First-principles data

formula  symmetry  case  method  remark  result
scandium oxyfluoride  Pnma, No. 62  point defect N_O, 1 in 16  HSE06 hybrid DFT  -  lattice constant a 7.294 Å; lattice constant b 3.429 Å; lattice constant c 5.385 Å; mean distance from the doped site to its 4 nearest neighbours 2.177 Å; change in volume per atom 0.658 %
Nb3TaAs2P2  C2, No. 5  point defect S_As (site 2 of 2), 1 in 8  r2SCAN meta-GGA  -  lattice constant a 4.788 Å; lattice constant b 11.58 Å; lattice constant c 4.788 Å; mean distance from the doped site to its 6 nearest neighbours 2.568 Å; change in volume per atom -0.744 %
In2AsSb  Cm  Mg substituting for In (site 6 of 8), 1 in 24  r2SCAN meta-GGA  -  lattice constant a 7.730 Å; lattice constant b 4.464 Å; lattice constant c 29.52 Å; mean distance from the doped site to its 4 nearest neighbours 2.762 Å; change in volume per atom -0.316 %
Fe3Mn  P4/mmm, No. 123  -  DFT (PBEsol)  -  lattice constant a 2.766 Å; lattice constant c 5.622 Å; density 8.586 g/cm³; mean distance to the nearest neighbour 2.406 Å; shortest distance between two atoms 2.403 Å
A15 AuTa3  -  point defect Mo_Ta, 1 in 24  r2SCAN meta-GGA  -  lattice constant a 5.202 Å; mean distance from the doped site to its 14 nearest neighbours 3.007 Å; change in volume per atom -0.432 %
Sc4CNO2  I4/mmm  Zr substituting for Sc (next to 1 C, 1 N and 4 O), 1 in 16  r2SCAN meta-GGA  -  lattice constant a 4.528 Å; lattice constant c 8.985 Å; mean distance from the doped site to its 6 nearest neighbours 2.280 Å; change in volume per atom 0.436 %
Ta5MoN6  P31m  -  r2SCAN meta-GGA  -  lattice constant a 5.193 Å; lattice constant c 5.790 Å
hexagonal tungsten carbide  P-6m2, No. 187  point defect Au_W, 1 in 18  r2SCAN meta-GGA  -  lattice constant a 2.925 Å; lattice constant c 2.837 Å; mean distance from the doped site to its 6 nearest neighbours 2.350 Å; change in volume per atom 0.899 %
Pt2S3Se  C2/m, No. 12  -  HSE06+D3  -  lattice constant a 15.16 Å; lattice constant b 3.554 Å; lattice constant c 11.55 Å; density 7.576 g/cm³; mean distance to the nearest neighbour 2.388 Å; β of the conventional cell 127.2 °
V2MnO4  I41/amd, No. 141  point defect Cr_Mn, 1 in 4  r2SCAN meta-GGA  not the ground state  lattice constant a 6.185 Å; lattice constant c 7.881 Å; mean distance from the doped site to its 4 nearest neighbours 1.977 Å; change in volume per atom -1.447 %
Co2VNbGe2  Pm, No. 6  point defect Ir_Co (site 1 of 8), 1 in 16  r2SCAN meta-GGA  -  lattice constant a 7.914 Å; lattice constant b 3.960 Å; lattice constant c 11.88 Å; mean distance from the doped site to its 8 nearest neighbours 2.520 Å; change in volume per atom 1.272 %
2H-ScCuO2  P63/mmc  Si substituting for O, 25% Si  r2SCAN meta-GGA  -  lattice constant a 3.210 Å; lattice constant c 12.81 Å; mean distance from the doped site to its nearest neighbour 2.191 Å; change in volume per atom 12.41 %